Ge4 Sb2 Te7 (R-3m)
functional: HSE06
calculated band gap: 0.54 eV

Hf8C4N (R-3m)
functional: r2SCAN
bulk modulus: 168 GPa